Computed values

CsKAgSb in P2_1/m, biaxial ε∥ = -3.6%, (001) plane by DFT (PBEsol) => computed lowest direct band-gap energy E_dir 0.972 eV
half-Heusler NbIrGe in F-43m, under uniaxial strain of +3% in the [111] direction, other dimensions fixed by TM => energy relative to the unstrained structure 13.33 meV/atom, stress along the uniaxial loading direction (positive for tension) 9.781 GPa
cubic ZnO2, biaxial ε∥ = -1.5%, (001) plane by r2SCAN meta-GGA => density 5.681 g cm⁻³, mean NN distance 1.674 Å, min. Zn–1NN distance 2.067 Å, first-shell Zn bond distance (max.) 2.122 Å, lattice strain Δd/d0 of the (001) planes 1.433 %; vs experimental value: unstrained ZnO2 (cubic, Pa-3): density = 5.6 g/cm³ (X-ray density, Z = 4)
Ca6SeTe3S2 in C2 by DFT (PBEsol) (remark: doubtful) => electron band mass 0.38 m_0